compound	symmetry	method	remark	formation energy referenced to the I4/mmm phases of Ba₂PbO₄ and Ba₂SnO₄ [meV per atom]
Ba₄O₈PbSn	#65	GGA-PBEsol	doubtful: it includes the strain energy of another functional's geometry	0.640